Within PBEsol, W3MoAl2C2 [P3m1, #156] is found to have an E_f of -0.1 eV per atom.
Cu2ZnSiS2Se2 [Fmm2, #42] was studied in HSE06, where its E_f equals -0.6 eV per atom.
Within PBEsol, Ti4Si3GeTe4 [I-42m, #121] is found to have an E_f of -0.7 eV per atom.
ordered Sn0.0625Ge0.75Si0.1875 [P3m1, #156] was studied in HSE06, where its E_f equals 0.0 eV per atom.
Within r2SCAN, MgY3N [Pmmm, #47] is found to have an E_f of -0.8 eV per atom.
Within RPA@PBEsol, CsCl-type CoGa (remark: doubtful: it includes the strain energy of another functional's geometry) is found to have an E_f of -0.2 eV per atom. Experimentally, it has a formation enthalpy of -71 kJ/mol, or -0.37 eV/atom (B2).
TiNbAl [P63/mmc] was studied in HSE06, where its E_f equals -0.4 eV per atom.
Within MS1, In3GaPAs3 [R3m] is found to have an E_f of -0.2 eV per atom.
Ca2SrI6 [P-62m] was studied in MACE-MPA-0+D3(BJ) (machine-learned potential), where its E_f equals -1.9 eV per atom.
WNiGa [P-62m, #189] was studied in HSE06 (remark: doubtful: it includes the strain energy of another functional's geometry), where its E_f equals 0.2 eV per atom.
Y6AlGaN2 [Fm-3m, #225] was studied in PBEsol, where its E_f equals -1.0 eV per atom.
Within MACE-MPA-0 (machine-learned potential), Ta3W3Li4 [Amm2, #38] (remark: doubtful: it relaxed to a cell whose proportions differ from the given one's by over 8%) is found to have an E_f of 0.4 eV per atom.
Cr4In [I4/m, #87] was studied in HSE06, where its E_f equals 1.1 eV per atom.
Within r2SCAN, SnTe3 [P4/mmm, #123] is found to have an E_f of -0.1 eV per atom.
Sc2TiN3 [Immm] was studied in PET-OMAD-S (machine-learned potential), where its E_f equals -2.1 eV per atom.
Within r²SCAN+D3(BJ), SrTa2O6 [C2/m, #12] is found to have an E_f of -3.3 eV per atom.
TaVMo2 [C2/m, #12] was studied in BEEF-vdW, where its E_f equals -0.1 eV per atom.
SrMg3La2 [P4/mmm, #123] was studied in optPBE-vdW, where its E_f equals -0.1 eV per atom.
Within PBEsol, Mn4FeNi3 [Fmm2, #42] (remark: doubtful) is found to have an E_f of 0.0 eV per atom.
Y2NS [R3m, #160] was studied in BEEF-vdW, where its E_f equals -1.8 eV per atom.
Within WC, Cs2CaO2 [P-3m1] is found to have an E_f of -1.8 eV per atom.
NiAgCu2 [I-4m2, #119] was studied in HSE06, where its E_f equals 0.2 eV per atom.
Within PBEsol, SnPbCd2SeTe3 [Pm, #6] is found to have an E_f of -0.3 eV per atom.
Within rVV10, Y2Sc2CAs2 [I4/mmm] is found to have an E_f of -1.0 eV per atom.
TiAl2 [P6/mmm] was studied in PBEsol, where its E_f equals -0.3 eV per atom.
Pt3CuAl2 [P3m1, #156] was studied in OFR2, where its E_f equals -0.3 eV per atom.
NbTiMn4 [F-43m] was studied in mBEEF (remark: doubtful), where its E_f equals 0.0 eV per atom.
Within PET-OMat-S (machine-learned potential), MoRu2 [I4/mmm] is found to have an E_f of 0.1 eV per atom.
Nb2AlC [R-3m, #166] was studied in r2SCAN, where its E_f equals -0.5 eV per atom.
CsVP2 [Fd-3m, #227] was studied in PET-OMAD-S (machine-learned potential), where its E_f equals -0.3 eV per atom.
Within N12, Ge3S4Te2 [P-3m1, #164] (remark: doubtful: it includes the strain energy of another functional's geometry) is found to have an E_f of 0.0 eV per atom.
Within PET-OMAD-S+D3(BJ) (machine-learned potential), ordered SiS0.5Se1.5 [Cm, #8] (remark: doubtful: it relaxed to a cell whose proportions differ from the given one's by over 8%) is found to have an E_f of -0.4 eV per atom.